Within rev-vdW-DF2, hexagonal InB<sub>2</sub>N<sub>3</sub> in No. 193 is found to have a cell parameter a of 4.896 Å, a unit-cell edge length c of 7.044 Å, a density of 4.053 g/cm3 and a mean nearest-neighbor separation of 1.567 Å.